Simulation summary

transition-state theory on optB88-vdW//r²SCAN+rVV10 run on bare Mo(110) surface, reaction Si(OH)(OtBu)3 → Si(OH)(OtBu)2* + OtBu* (Si(OH)(OtBu)3 = tris(tert-butoxy)(hydroxy)silane) at a full inhibitor layer of aniline (bound by aniline → C6H6N* + ½ H2; 2.6 per nm²), less one molecule per cell,, supercell area 1.54 nm², p_gas = 10 Pa (remark: not checked against measurements; the product can fall back, so it assumes a further step that takes 1 s; with estimated vibrations) finished: log10 of the net rate per site in s⁻¹, ignoring competing reactions (150 °C) = -20.3, log10 of the net rate per site in s⁻¹, ignoring competing reactions (250 °C) = -16.8, log10 of the net rate per site in s⁻¹, ignoring competing reactions (350 °C) = -16.7
rev-vdW-DF2//r²SCAN+rVV10 run on bare Ir(111) surface, tricarbonyl(trimethylenemethane)ruthenium adsorbed on a full inhibitor layer of (dimethylamino)trimethylsilane (bound by SiMe3(NMe2) → SiC5H14N* + ½ H2; 1.9 per nm²), 1.59 nm² supercell (remark: not checked against measurements; it binds more strongly between the inhibitors) finished: molecular adsorption energy (negative if bound) = -0.53 eV
rev-vdW-DF2//r²SCAN+rVV10 run on bare TiN(100) slab, reaction RuCpEt(CO)2 → RuC9H10O2* (in which its C bonds to the surface's N; RuCpEt(CO)2 = dicarbonyl(cyclopentadienyl)(ethyl)ruthenium), 1.16 nm² supercell (remark: r2SCAN+rVV10 missed its lab check on barriers; the saddle may be that of another motion) finished: activation barrier (from the adsorbed state) = 0.82 eV, transition-state energy (relative to the separated reactants) = -0.46 eV
transition-state theory on optB88-vdW//r²SCAN+rVV10 run on a-HfO2 (6.7 OH/nm²), reaction O-H* + HfCp(NMe2)3 → O-Hf(C5H5)(NMe2)2* + HNMe2 (HfCp(NMe2)3 = (cyclopentadienyl)tris(dimethylamido)hafnium) at a full inhibitor layer of octylphosphonic acid (bound by OctPO3H2 + OH* → PC8H17O3* + H* + H2O; 5.0 per nm²), supercell area 1.19 nm², p_gas = 10 Pa (remark: not checked against measurements; a structure isn't fully relaxed; from a constrained structure, not a true saddle; one patch of a glass that a learned potential made; the final products' energy is unknown; the reference layer relaxed to a lower form; with estimated vibrations) finished: log10 of the net rate per site in s⁻¹, ignoring competing reactions (150 °C) = -218.9, log10 of the net rate per site in s⁻¹, ignoring competing reactions (250 °C) = -178.4, log10 of the net rate per site in s⁻¹, ignoring competing reactions (350 °C) = -151.0
transition-state theory on r²SCAN+rVV10 run on bare Ru(0001) surface, reaction Ru(acac)2(CO)2 → Ru(acac)(CO)2* + acac* (Ru(acac)2(CO)2 = bis(acetylacetonato)dicarbonylruthenium) at a full inhibitor layer of butanethiol (bound by BuSH → C4H9S* + ½ H2; 5.7 per nm²), less one molecule per cell,, supercell area 1.57 nm², p_gas = 10 Pa (remark: not checked against measurements; from a constrained structure, not a true saddle; with estimated vibrations) finished: log10 of the prefactor of the reaction from the adsorbed state in s⁻¹ (250 °C) = 11.4, log10 of the rate constant of the reaction from the adsorbed state in s⁻¹ (250 °C) = -26.9
rev-vdW-DF2//r²SCAN+rVV10 run on bare Co(0001), reaction Co(CO)3(NO) → Co(CO)3* + NO*, 0.84 nm² cell (remark: r2SCAN+rVV10 missed its lab check on barriers) finished: activation barrier (from the adsorbed state) = 0.37 eV, transition-state energy (relative to the separated reactants) = -2.20 eV
transition-state theory on r²SCAN+rVV10 run on bare W(110) surface, dimethylbis(methylcyclopentadienyl)hafnium adsorbed on a full inhibitor layer of aniline (bound by aniline → C6H6N* + ½ H2; 2.7 per nm²), 1.48 nm² supercell (remark: not checked against measurements; with estimated vibrations) finished: Arrhenius activation energy of molecular desorption (250 °C) = 0.77 eV, log10 of the prefactor of molecular desorption in s⁻¹ (250 °C) = 18.4, log10 of the rate constant of molecular desorption in s⁻¹ (150 °C) = 9.2, log10 of the rate constant of molecular desorption in s⁻¹ (250 °C) = 11.0, log10 of the rate constant of molecular desorption in s⁻¹ (350 °C) = 12.1
transition-state theory on optB88-vdW//r²SCAN+rVV10 run on model native oxide of Mo: a-MoO3, 4.1 OH nm⁻², reaction RuCp2 → Ru(C5H5)* + C5H5* (RuCp2 = bis(cyclopentadienyl)ruthenium), supercell area 1.46 nm², p_gas = 10 Pa (remark: r2SCAN+rVV10 missed its lab check on sticking probabilities; a higher saddle may lie on the way; a lower path may exist; a structure isn't fully relaxed; an electron probably moves on adsorption; its electronic state is in doubt; one patch of a glass that a learned potential made; the adsorbed molecule is an ion; the path was followed in a higher electronic state; the product can fall back, so it assumes a further step that takes 1 s; the saddle covers only part of the step; with estimated vibrations) finished: log10 of the net rate per site in s⁻¹, ignoring competing reactions (150 °C) = -30.4, log10 of the net rate per site in s⁻¹, ignoring competing reactions (250 °C) = -26.3, log10 of the net rate per site in s⁻¹, ignoring competing reactions (350 °C) = -24.2, log10 of the net rate per site in s⁻¹, ignoring competing reactions (450 °C) = -22.6
transition-state theory on HSE06-D3(BJ)//r²SCAN+rVV10 run on Si0.5Ge0.5(100) surface with each dimer's Si bearing OH and its Ge bearing H, on alternate sides of the dimer row, reaction O-[C3H9Si]* + MoCl5 → O-MoCl4* + [C3H9Si]Cl at a full inhibitor layer of (dimethylamino)trimethylsilane (bound by SiMe3(NMe2) + H* → SiC3H9* + C2H7N; 3.3 per nm²), supercell area 1.22 nm², p_gas = 10 Pa (remark: not checked against measurements; a higher saddle may lie on the way; an electron may have moved between the precursor and the surface; from a constrained structure, not a true saddle; its electronic state is in doubt; one random arrangement of the alloy; with estimated vibrations) finished: log10 of the net rate per site in s⁻¹, ignoring competing reactions (250 °C) = -29.9, log10 of the net rate per site in s⁻¹, ignoring competing reactions (400 °C) = -23.3, log10 of the net rate per site in s⁻¹, ignoring competing reactions (550 °C) = -19.0
transition-state theory on HSE06-D3(BJ)//r²SCAN+rVV10 run on β-Si3N4(0001) with 6.0 OH and 6.0 NH per nm², carrying the product of Mo(cht)(CO)3 → Mo(cht)(CO)2* + CO, reaction Mo(cht)(CO)2* + H2 → MoH(CO)2(cht·H)*, supercell area 1.50 nm², p_gas = 10 Pa (remark: not checked against measurements; an approximate top, which may be no true saddle; the precursor's own reaction is doubtful; the product can fall back, so it assumes a further step that takes 1 s; the slab has a lower form; with estimated vibrations) finished: log10 of the net rate per site in s⁻¹, ignoring competing reactions (150 °C) = -21.7, log10 of the net rate per site in s⁻¹, ignoring competing reactions (250 °C) = -19.7, log10 of the net rate per site in s⁻¹, ignoring competing reactions (350 °C) = -18.3, log10 of the net rate per site in s⁻¹, ignoring competing reactions (450 °C) = -17.4
transition-state theory on optB88-vdW//r²SCAN+rVV10 run on Ge(100)-(2×1) with H-Ge-Ge-H surface dimers (one H per dimer atom), (tert-butyl)phosphine adsorbed, supercell area 1.28 nm², p_gas = 10 Pa (remark: not checked against measurements) finished: log10 of the equilibrium fractional coverage by the intact molecule, ignoring reactions (250 °C) = -8.6
r²SCAN+rVV10 run on bare Cu(111) surface, (cyclopentadienyl)tris(dimethylamido)hafnium adsorbed on a full inhibitor layer of thiophene (bound by thiophene → C4H3S* + ½ H2; 4.7 per nm²), 1.48 nm² supercell (remark: not checked against measurements) finished: molecular adsorption energy (negative if bound) = -0.70 eV
transition-state theory on rev-vdW-DF2//r²SCAN+rVV10 run on a-SiO2 (4.1 OH/nm²), HfCl4 adsorbed on a full inhibitor layer of octylphosphonic acid (bound by OctPO3H2 + OH* → PC8H18O3* + H2O; 4.1 per nm²), less one molecule per cell,, 1.45 nm² supercell (remark: not checked against measurements; it binds more strongly between the inhibitors; one patch of a glass that a learned potential made; rates may be too high at low temperature; the reference layer relaxed to a lower form; the slab has a lower form; with estimated vibrations) finished: Arrhenius activation energy of molecular desorption (250 °C) = 0.45 eV, log10 of the rate constant of molecular desorption in s⁻¹ (150 °C) = 11.1, log10 of the rate constant of molecular desorption in s⁻¹ (250 °C) = 12.2, log10 of the rate constant of molecular desorption in s⁻¹ (350 °C) = 12.9
optB88-vdW//r²SCAN+rVV10 run on a-Ta2O5 (4.7 OH/nm²), MoCl5 adsorbed on a full inhibitor layer of trimethoxy(propyl)silane (bound by Si(nPr)(OMe)3 + H* → SiC5H13O2* + CH4O; 1.6 per nm²), 1.27 nm² supercell (remark: not checked against measurements; one patch of a glass that a learned potential made; the slab has a lower form) finished: molecular adsorption energy (negative if bound) = -1.29 eV
transition-state theory on rev-vdW-DF2//r²SCAN+rVV10 run on a-Al2O3 (7.2 OH/nm²), bis(acetylacetonato)dioxomolybdenum adsorbed on a full inhibitor layer of bis(dimethylamino)dimethylsilane (bound by SiMe2(NMe2)2 + H* → SiC4H12N* + C2H7N; 1.8 per nm²), 1.11 nm² supercell (remark: not checked against measurements; crowded by its periodic images; one patch of a glass that a learned potential made; the slab has a lower form; with estimated vibrations) finished: log10 of the rate constant of molecular desorption in s⁻¹ (150 °C) = 11.8
optB88-vdW//r²SCAN+rVV10 run on bare NiAl(110) slab, reaction Hf(OtBu)4 → Hf(OtBu)3* + OtBu* (Hf(OtBu)4 = tetrakis(tert-butoxo)hafnium), 0.92 nm² supercell (remark: r2SCAN+rVV10 missed its lab check on barriers; crowded by its periodic images; the saddle may be that of another motion) finished: activation barrier (from the adsorbed state) = 1.24 eV, transition-state energy (relative to the separated reactants) = -0.86 eV
transition-state theory on HSE06-D3(BJ)//r²SCAN+rVV10 run on AlN(0001), with NH2 on three in four of the top Al atoms and NH3 on the rest, carrying the product of Mo(PhEt)2 → Mo(PhEt)* + PhEt, H2 adsorbed, 1.00 nm² supercell (remark: not checked against measurements; its electronic state is in doubt; the polar slab has an unscreened field; the precursor's own reaction is doubtful) finished: log10 of the rate constant of molecular desorption in s⁻¹ (150 °C) = 12.0, log10 of the rate constant of molecular desorption in s⁻¹ (250 °C) = 12.1, log10 of the rate constant of molecular desorption in s⁻¹ (350 °C) = 12.0, log10 of the rate constant of molecular desorption in s⁻¹ (450 °C) = 12.0
rev-vdW-DF2//r²SCAN+rVV10 run on W native oxide, modeled as a-WO3 with 4.1 OH/nm², reaction O-[C6H11]* + MoCl5 → O-MoCl4* + [C6H11]Cl at a full inhibitor layer of 3-hexyne (bound by hexyne + H* → C6H11*; 2.7 per nm²), less one molecule per cell,, 1.46 nm² supercell (remark: not checked against measurements; may be too low, as electrons probably enter the slab's coarsely sampled conduction band; one patch of a glass that a learned potential made; other bonds change too) finished: reaction energy (from the separated reactants to the adsorbed products) = -0.44 eV, reaction energy (from the separated reactants to the separated products) = -0.16 eV
transition-state theory on rev-vdW-DF2//r²SCAN+rVV10 run on hydroxylated monoclinic ZrO2(-111), with 4.5 bridging OH per nm², MoCl5 adsorbed on a full inhibitor layer of ethanol (bound by EtOH + OH* → C2H5O* + H2O; 4.5 per nm²), 1.33 nm² cell (remark: not checked against measurements; with estimated vibrations) finished: log10 of the rate constant of molecular desorption in s⁻¹ (250 °C) = 12.7
transition-state theory on rev-vdW-DF2//r²SCAN+rVV10 run on hydroxylated (0001) surface of hexagonal La2O3 with 10.0 OH groups per nm², tetrakis(dimethylamido)hafnium adsorbed, supercell area 1.20 nm², p_gas = 10 Pa (remark: not checked against measurements; includes a rearrangement of the surface; the slab has a lower form; the surface has many forms, and lower ones may exist) finished: log10 of the equilibrium fractional coverage by the intact molecule, ignoring reactions (250 °C) = -7.7
r²SCAN+rVV10 run on a-TiO2 (4.1 OH nm⁻²) holding the O-Ru(C5H5)* left by the reaction of bis(cyclopentadienyl)ruthenium with O-H*, which releases cyclopentadiene, H2 adsorbed, 1.46 nm² supercell (remark: includes a rearrangement of the surface; one patch of a glass that a learned potential made) finished: change in the cell's dipole moment on adsorption (positive if its positive end points outward) = 0.29 e Å, zero-point correction to the adsorption energy = 0.15 eV, harmonic entropy of adsorption (250 °C, 1 bar) = -123 J/(mol K)
r²SCAN+rVV10 run on Cu2O(100) with 5.6 bridging OH/nm² (model of native copper oxide), H2O adsorbed on a full inhibitor layer of ethanol (bound by EtOH + OH* → C2H5O* + H2O; 5.6 per nm²), 1.43 nm² supercell (remark: this method missed its lab check on layers' densities and losses) finished: molecular adsorption energy (negative if bound) = -0.21 eV
optB88-vdW//r²SCAN+rVV10 run on hydroxylated rutile SnO2(110), with 4.7 terminal OH and 4.7 bridging OH per nm², reaction O-H* + MoF6 → O-MoF5* + HF, 1.29 nm² cell (remark: r2SCAN+rVV10 missed its lab check on barriers; a lower path may exist; a proton moves first, over the path's highest saddle; includes a surface proton's move; other bonds change too; sensitive to the slab's thickness) finished: activation barrier (from the adsorbed state) = 0.24 eV
transition-state theory on r²SCAN+rVV10 run on bare TiC(100) slab, reaction HfCp(NMe2)3 → C11H22HfN3* + H* (by C-H scission; HfCp(NMe2)3 = (cyclopentadienyl)tris(dimethylamido)hafnium), supercell area 1.21 nm², p_gas = 10 Pa (remark: this method missed its lab check on sticking probabilities; the product can fall back, so it assumes a further step that takes 1 s; with estimated vibrations) finished: log10 of the net rate per site in s⁻¹, ignoring competing reactions (150 °C) = -7.2, log10 of the net rate per site in s⁻¹, ignoring competing reactions (250 °C) = -9.6, log10 of the net rate per site in s⁻¹, ignoring competing reactions (350 °C) = -11.2, log10 of the net rate per site in s⁻¹, ignoring competing reactions (450 °C) = -12.4
transition-state theory on optB88-vdW//r²SCAN+rVV10 run on bare TiSi2(001) in the C54 phase, reaction Hf(NMe2)4 → C8H23HfN4* + H* (by C-H scission; Hf(NMe2)4 = tetrakis(dimethylamido)hafnium) at a full inhibitor layer of butanethiol (bound by BuSH → C4H9S* + H*; 5.1 per nm²), supercell area 1.57 nm², p_gas = 10 Pa (remark: not checked against measurements; a higher saddle may lie on the way; a product has no bond to the surface, and might desorb; an unconfirmed saddle; assumes that the H is carried off; the slab has a lower form; with estimated vibrations) finished: log10 of the net rate per site in s⁻¹, ignoring competing reactions (150 °C) = -36.3, log10 of the net rate per site in s⁻¹, ignoring competing reactions (250 °C) = -30.8, log10 of the net rate per site in s⁻¹, ignoring competing reactions (350 °C) = -27.0
transition-state theory on r²SCAN+rVV10 run on (0001) surface of wurtzite CoO bearing 5.7 bridging OH groups per square nanometre, representing cobalt native oxide, reaction MoO2Cl2 → MoO2Cl* + Cl* at a full inhibitor layer of aniline (bound by aniline + OH* → C6H6N* + H2O; 3.6 per nm²), less one molecule per cell,, supercell area 1.40 nm², p_gas = 10 Pa (remark: not checked against measurements; from a constrained structure, not a true saddle; other bonds change too; the constraint may raise the top; with estimated vibrations) finished: log10 of the reverse rate constant in s⁻¹ (400 °C) = 4.6
transition-state theory on r²SCAN+rVV10 run on non-crystalline RuO2 skin on Ru(0001) carrying 3.8 OH groups per nm² (native oxide of ruthenium, modelled), tetrakis(dimethylamido)hafnium adsorbed on a full inhibitor layer of pyridine (bound by pyridine → pyridine*; 1.9 per nm²), less one molecule per cell,, 1.57 nm² supercell (remark: not checked against measurements; one patch of a glass that a learned potential made; with estimated vibrations) finished: Arrhenius activation energy of molecular desorption (250 °C) = 1.94 eV, log10 of the prefactor of molecular desorption in s⁻¹ (250 °C) = 22.2, log10 of the rate constant of molecular desorption in s⁻¹ (150 °C) = -0.9, log10 of the rate constant of molecular desorption in s⁻¹ (250 °C) = 3.5, log10 of the rate constant of molecular desorption in s⁻¹ (350 °C) = 6.5